Calculated properties

| Compound | Symmetry | System | Functional | Result |
|---|---|---|---|---|
| Zr₃Se₄Te₂ | P3̄m1 | same cell size and shape as Sn₃Se₄Te₂ | r2SCAN+rVV10 | lowest zone-centre optic mode frequency (negative when imaginary) 18.78 cm-1 |
| CaMgPH | R3̄m | (112̄0)-plane biaxial strain: -1% | DFT-r2SCAN | lowest zone-centre optic mode frequency (negative when imaginary) 126.9 cm-1 |
| BaB2SiSe6 | P1 | - | DFT-PBEsol | lowest zone-centre optic mode frequency (negative when imaginary) 59.63 cm-1; mean electronic dielectric constant ε∞ 7.436; direction-averaged n(0) 2.727 |
| KLiHgTe₂ | I4̄m2 | - | PET-OMAD-S (machine-learned potential) | lowest zone-centre optic mode frequency (negative when imaginary) 47.42 cm-1 |